[PBEsol] wurtzite ZnO with 6.25% uncompensated vacancies on the oxygen sublattice, fully relaxed Zn₄₈O₄₅ supercell, single-domain (remark: not checked against measurements): stiffness matrix element C11 = 190 GPa, stiffness matrix element C12 = 108 GPa, stiffness matrix element C13 = 92 GPa, stiffness matrix element C33 = 196 GPa, stiffness matrix element C44 = 37 GPa
[PBEsol] wurtzite AlN with Ca on 25% of the cation sites and Ta on 12.5% of the cation sites, stress-free, one quasi-random Al30Ca12Ta6N48 cell, single domain (remark: not checked against measurements): stiffness matrix element C11 = 224 GPa, stiffness matrix element C12 = 112 GPa, stiffness matrix element C13 = 91 GPa, stiffness matrix element C33 = 128 GPa, stiffness matrix element C44 = 64 GPa
[r2SCAN] polar orthorhombic (Pca21) HfO2 with Lu on 3.12% of the cation sites and Nb on 3.12% of the cation sites, stress-free, one quasi-random Hf30LuNbO64 cell, single domain, axis 1 the long one and 3 along the polarization as counted from fluorite (remark: not checked against measurements): stiffness matrix element C11 = 376 GPa, stiffness matrix element C22 = 411 GPa, stiffness matrix element C33 = 404 GPa, stiffness matrix element C23 = 132 GPa, stiffness matrix element C13 = 107 GPa, stiffness matrix element C12 = 143 GPa
[LDA] Zr-doped wurtzite Zn₀.₆₇Mg₀.₃₃O with Zr on 2.08% of cation sites and charge-compensating vacancies on 2.08% of cation sites, zero stress, one Zn₃₀Mg₁₆ZrO₄₈ special quasirandom structure (SQS), single-domain (remark: not checked against measurements): stiffness matrix element C11 = 202 GPa, stiffness matrix element C12 = 124 GPa, stiffness matrix element C13 = 109 GPa, stiffness matrix element C33 = 147 GPa, stiffness matrix element C44 = 42 GPa
[r²SCAN+rVV10] Hf₀.₅Zr₀.₅O₂ (Pca2₁) doped with Ce at 6.25% of the cation sublattice, (001)-oriented film, ε = +3% (biaxial), one Hf₁₅Zr₁₅Ce₂O₆₄ special quasirandom structure, monodomain, x1 along the long cell axis, x3 along P referenced to fluorite (remark: not checked against measurements): stiffness matrix element C11 = 138 GPa, stiffness matrix element C22 = 338 GPa, stiffness matrix element C33 = 327 GPa, stiffness matrix element C23 = 98 GPa, stiffness matrix element C13 = 37 GPa, stiffness matrix element C12 = 22 GPa
[PBEsol] wurtzite GaN with 50% Sc on the cation sublattice, (0001) thin film under +2% biaxial strain, one quasirandom Ga₂₄Sc₂₄N₄₈ supercell, monodomain state (remark: not checked against measurements): stiffness matrix element C11 = 248 GPa, stiffness matrix element C12 = 144 GPa, stiffness matrix element C13 = 122 GPa, stiffness matrix element C33 = 115 GPa, stiffness matrix element C44 = 92 GPa
[r²SCAN+rVV10] vacancy-compensated Nd-doped Pca2₁ Hf₀.₅Zr₀.₅O₂, Nd on 18.8% of cation sites and vacancies on 4.69% of O sites, mechanically free, single Hf₁₃Zr₁₃Nd₆O₆₁ SQS, monodomain, long axis as 1, polarization as 3, sign of P taken from the fluorite reference (remark: not checked against measurements; the polar phase is strongly distorted): stiffness matrix element C11 = 317 GPa, stiffness matrix element C22 = 370 GPa, stiffness matrix element C33 = 368 GPa, stiffness matrix element C23 = 125 GPa, stiffness matrix element C13 = 104 GPa, stiffness matrix element C12 = 120 GPa
[r2SCAN] wurtzite Ga₀.₇₅Sc₀.₂₅N with 16.7% Al on the cation sublattice, zero stress, one Ga₂₈Sc₁₂Al₈N₄₈ special quasirandom structure (SQS), single-domain (remark: not checked against measurements): stiffness matrix element C11 = 306 GPa, stiffness matrix element C12 = 140 GPa, stiffness matrix element C13 = 119 GPa, stiffness matrix element C33 = 266 GPa, stiffness matrix element C44 = 86 GPa
[r2SCAN] polar orthorhombic (Pca21) ZrO2 with Sc on 6.25% of the cation sites and compensating vacancies on 1.56% of the O sites, (001) film at -1% biaxial strain, one quasi-random Zr30Sc2O63 cell, single domain, axis 1 the long one and 3 along the polarization as counted from fluorite (remark: not checked against measurements): stiffness matrix element C11 = 384 GPa, stiffness matrix element C22 = 386 GPa, stiffness matrix element C33 = 397 GPa, stiffness matrix element C23 = 137 GPa, stiffness matrix element C13 = 118 GPa, stiffness matrix element C12 = 163 GPa
[r²SCAN+rVV10] HfO₂ (Pca2₁) doped with Ce at 6.25% of the cation sublattice, (111)-oriented film, ε = -3% (biaxial), one Hf₃₀Ce₂O₆₄ special quasirandom structure, monodomain, x1 along the long cell axis, x3 along P referenced to fluorite (remark: not checked against measurements): stiffness matrix element C11 = 456 GPa, stiffness matrix element C22 = 430 GPa, stiffness matrix element C33 = 404 GPa, stiffness matrix element C23 = 152 GPa, stiffness matrix element C13 = 154 GPa, stiffness matrix element C12 = 196 GPa
[LDA] Pca2_1 ZrO₂:(Y,Si) with 6.25% Y and 3.12% Si on the cation sublattice and 1.56% charge-compensating V_O on the O sublattice, mechanically free, single Zr₂₉Y₂SiO₆₃ SQS, monodomain, long axis as 1, polarization as 3, sign of P taken from the fluorite reference (remark: not checked against measurements): stiffness matrix element C11 = 349 GPa, stiffness matrix element C22 = 380 GPa, stiffness matrix element C33 = 376 GPa, stiffness matrix element C23 = 135 GPa, stiffness matrix element C13 = 128 GPa, stiffness matrix element C12 = 150 GPa
[r2SCAN] wz-AlN:In,Gd with 16.7% In and 16.7% Gd as percentages of all cation sites, zero stress, one Al₃₂In₈Gd₈N₄₈ special quasirandom structure (SQS), single-domain (remark: not checked against measurements): stiffness matrix element C11 = 280 GPa, stiffness matrix element C12 = 127 GPa, stiffness matrix element C13 = 109 GPa, stiffness matrix element C33 = 280 GPa, stiffness matrix element C44 = 79 GPa